crystal  space group  case  functional  remark  result
BaSrHf2O6  Fm-3m  -  PBE  doubtful  harmonic average of the effective mass of holes over crystal directions 1.261 m₀
SnCd2Se2Te  P3m1  under 6 GPa  LDA  -  mean atomic volume 23 Å³/atom
ZrN (zirconium nitride)  P6_3/mmc  uniaxial [1-100] strain of -3%  SevenNet-l3i5 (machine-learned potential)  -  lowest zone-centre optic mode frequency (negative when imaginary) 166.7 1/cm
MgAl2O4 spinel  Fd-3m  -0.5% biaxial strain in the (001) plane  PET-OMat-S (machine-learned potential)  -  energy difference ΔE with respect to the unstrained lattice 0.408 meV per atom; average in-plane normal stress (+ tensile, − compressive) -1.344 GPa
CdHgSTe  P3m1  (0001) biaxial strain, ε = +1%  r2SCAN+rVV10  -  energy difference ΔE with respect to the unstrained lattice 1.260 meV per atom; average in-plane normal stress (+ tensile, − compressive) 0.747 GPa
ordered Zr0.5Ti0.5Se2  P2/m  +1% biaxial strain in (100), no Poisson relaxation  LDA  -  energy difference ΔE with respect to the unstrained lattice 1.986 meV per atom; average in-plane normal stress (+ tensile, − compressive) 1.432 GPa
Ba2BiTaO6  P21/c  -  PBEsol  -  crystal density 8.206 g/cm^3; nearest-neighbor distance averaged over all atoms 2.182 angstrom; a 8.703 angstrom; b-axis length 5.948 angstrom; unit-cell parameter c 5.946 angstrom; angle β between the conventional lattice vectors a and c 90.20 deg
ordered Zr0.75Ti0.25O2  Pmm2  -  revPBE  -  computed Eg^dir 2.858 eV
ordered Mg0.375Zn0.625S  Pm  -  MACE-MPA-0 (machine-learned potential)  -  ΔEf -1.0 eV per atom
YMnSi  P4/nmm  -  r2SCAN  -  total magnetic moment per atom 0.6 μB/atom
ZrPtS4  P2/m  +1.6% biaxial strain in (100), no Poisson relaxation  PBE+D3(BJ)  without LO-TO splitting  maximum zone-center phonon frequency (no LO-TO splitting) 332 1/cm
HfZrGeSiSe8  I-4  -  PBE  -  ΔEf -0.6 eV per atom